Task: estimate the LAK on r²SCAN geometries result for an In atom (bonded to 6 O; 3.57 Å from the defect) at interstitial H (charge +1; as a hydroxyl; nearest metals Ga at 2.4 Å, Ga at 2.5 Å, In at 2.7 Å, Ga at 2.8 Å and In at 3.5 Å) in amorphous InGaZnO4 of low density (5.53 g/cm³) (remark: such values missed their lab check, which had only other elements; a learned potential made the glass).
Answer: ¹¹⁵In C_Q 198 MHz